Calculated properties

Calculations on the Mg-H pair (Mg_Si–H_i) in 4H-SiC (space group P63mc, hexagonal) (4H phase, +1 charge state, spin-1 state, on the Si k site, near-Cs symmetry) with HSE06 hybrid DFT yield a total spin-up minus spin-down population of the C atoms of 1.85 electrons, a total spin-up minus spin-down population of the H atoms of 0.00 electrons, a total spin-up minus spin-down population of the Mg atoms of 0.09 electrons and a total spin-up minus spin-down population of the Si atoms of 0.06 electrons.